PBE predicts that InScAl2O6 in #14 has a mean interatomic distance between indium and its 4 nearest neighbouring atoms of 2.130 Å.
PBE predicts that a neutral missing Si atom (site 3 of 4) in SiO2 (silica) in #1 (24-atom cell) has a net μ_spin per cell of 1.996 μB and a max. atomic spin moment m_s of 0.643 μB.
LDA predicts that V3B4 in #71 has a density of states within about 0.2 eV of the Fermi energy of 0.408 states/eV per atom.
WC gives a (0001)-oriented 4H-silver surface in #194 (11.7 Å film) (remark: doubtful: it includes the strain energy of another functional's geometry) a surface energy per unit area of 1.01 J m-2. In the lab, Ag (Fm-3m) shows a mean surface energy of 1.14 J/m² (crystal-vapor).
vdW-DF-C09 gives a neutral missing O atom (site 5 of 5) in TaNbO5 in #6 (28-atom cell, from the pure elements) a formation energy of 6.30 eV.
PBE predicts that a Cl-on-O substitution in CsOs2O6 in #141 (1 in 24) (remark: doubtful: it includes the strain energy of another functional's geometry) has a substitution energy E_sub of 1.25 eV.
PBE gives Ga2Al3P3As2 in #8 an a of 13.12 Å, a unit-cell parameter b of 3.960 Å and a cell length c of 9.697 Å.
PET-OMat-S (machine-learned potential) gives a (001)-oriented Ta2NbSi6 surface in #21 (19.8 Å film) a surface energy per unit area of 2.01 J m-2.
HSE06@PBE predicts that a (11-20)-oriented Li2HCl surface in #166 (15.0 Å film) has a conduction band minimum below the vacuum level of 1.51 eV.
PBEsol gives the (010) surface of Ta2TiVC4 in C2/m (4.6 Å film) a surface energy per unit area of 3.80 J m-2.
PBEsol gives a Si-on-Al substitution in LiRhAl2 in #225 (1 in 16) (remark: doubtful) a substitution energy E_sub of 0.17 eV.
PET-OMat-S+D3(BJ) (machine-learned potential) predicts that Cd6S3Te2Se in #157 has a volume per atom of 28.8 A^3/atom.
PBEsol gives the (010) surface of FeB-type TiSi in Pnma (3.6 Å film) a DOS at the Fermi level of 0.667 states/eV per atom.
LDA predicts that a (100)-oriented HfCoNiSi2 surface in #119 (7.4 Å film) has a work function Φ of 4.45 eV.
PBE gives ordered Hf0.5Ti0.5O2 in #119 an average ε_∞ of 5.387, a long-wavelength index of refraction (isotropic average) of 2.321 and a birefringence Δn (n_e − n_o) of -0.146. As measured, Hf0.5Ti0.5O2 (orthorhombic, Pbcn) has a refractive index of 2.2 (film, at 550 nm, annealed, XPS Hf:Ti 0.38:0.62).
LDA predicts that ordered Si1.5Ge1.5N4 in #5 has a volume per atom of 10.1 A^3/atom.
MS2 gives neutral Cu at an interstitial site in HgAl2Se4 in #141 (28-atom cell) a calculated largest energy gap near the Fermi level of 0.555 eV and a calculated gap between the highest occupied and lowest unoccupied levels of 0.000 eV.
r²SCAN gives zincblende Sn0.5Ge0.5 a volume per atom of 28.7 A^3/atom.
PET-MAD-S 1.6+D3(BJ) (machine-learned potential) gives SnGeSb4Te8 in #8 a bulk modulus of 32 GPa.
LDA predicts that a (110)-oriented surface of periclase (magnesium oxide) (15.0 Å film) (remark: doubtful: it includes the strain energy of another functional's geometry) has a surface energy per unit area of 2.47 J m-2. As measured, MgO (Fm-3m) has a mean surface energy of 1 J/m² (298 K).
optB88-vdW gives Hf2TiN3 in #71 (remark: doubtful: it includes the strain energy of another functional's geometry) a heat of formation of -2.12 eV/atom.
AM05 gives the neutral H self-interstitial in szomolnokite (H2FeSO5) in #15 (36-atom cell) (remark: not the ground state) a calculated largest energy gap near the Fermi level of 1.105 eV and a calculated gap between the highest occupied and lowest unoccupied levels of 0.000 eV.
PBEsol gives a (11-20)-oriented Cd2Zn3S4Se surface in #160 (5.9 Å film) an ionisation energy of 5.87 eV.
PBE0@PBE predicts that a (11-20)-oriented ordered Mg0.5Zn0.5O surface in #166 (7.6 Å film) has a conduction band minimum below the vacuum level of 3.24 eV.
PBEsol predicts that an atomically thin sheet of GeSi3H (with Br for the outermost H) has an ionisation energy of 5.23 eV.
PET-OMat-S (machine-learned potential) predicts that the (100) surface of Ag2IBr in P4/nmm (4.3 Å film) has a surface energy per unit area of 0.00 J m-2.
revPBE predicts that the (010) surface of TiMo in Cmmm (6.9 Å film) has a surface energy per unit area of 2.21 J m-2.
r²SCAN predicts that neutral H at an interstitial site in BeZnSe2 in #160 (28-atom cell) has a max. displacement of host atoms of 0.123 Å.
PET-OMat-S (machine-learned potential) predicts that the (110) surface of MgLuYAl in F-43m (5.1 Å film) has a surface energy per unit area of 1.04 J m-2.
PBE gives a neutral missing Ni atom (next to 1 Hf, 4 Sn and 3 Zr) in HfZrNi2Sn2 in #160 (24-atom cell, from the pure elements) (remark: doubtful: it includes the strain energy of another functional's geometry) a formation energy of 1.65 eV.
PBE gives a neutral O vacancy (site 6 of 6) in Hf3ZrO8 in Pmm2 (24-atom cell, from the pure elements) a formation energy of 6.03 eV.
r²SCAN predicts that an Ag-on-Ru substitution (8-fold site) in Ru3Ga4 in #12 (under -0.5% of biaxial strain in the (100) plane, 6.67% Ag) has a density of states within about 0.4 eV of the Fermi energy of 0.643 states/eV per atom.